PBEsol on r2SCAN+rVV10 geometries gives a slab of Pca2_1 Hf0.5Zr0.5O2(111) in contact on both sides with the (111) surface of short-circuited rhodium electrodes (6 cation planes thick, ordered alloy, fcc Rh strained to fit the film, abrupt single-domain model, polarization counted from cubic fluorite, with 1/2 F added for each outermost cation at its top interface, polarized away from the top interface) (remark: not checked against measurements; includes any change in the interface's reconstruction) an energy change from the stoichiometric interface (relative to F2 at 0 K, uncorrected) of -2.80 eV per F added.